r2SCAN meta-GGA gives KGaTi2O6 [C2/c] a valence-band separation Ev1 − Ev2 of 0.00 eV.
r2SCAN meta-GGA gives 2-MnP4 a valence-band separation Ev1 − Ev2 of 0.04 eV.
r²SCAN+rVV10 gives KErSnBr6 [P312] a valence-band separation Ev1 − Ev2 of 1.03 eV.
r2SCAN meta-GGA gives Na2HfS3 [C2/m] a valence-band separation Ev1 − Ev2 of 0.00 eV.
r2SCAN meta-GGA gives Sr3Al2ZrO8 [P-3m1] a valence-band separation Ev1 − Ev2 of 0.00 eV.
r2SCAN meta-GGA predicts that Sm3ONSe2 [C2/m] has a valence-band separation Ev1 − Ev2 of 0.00 eV.
r²SCAN+rVV10 gives RbTbTe2 [R-3m] a valence-band separation Ev1 − Ev2 of 0.00 eV.
r2SCAN meta-GGA predicts that SrBi2O4 [I41] has a valence-band separation Ev1 − Ev2 of 0.10 eV.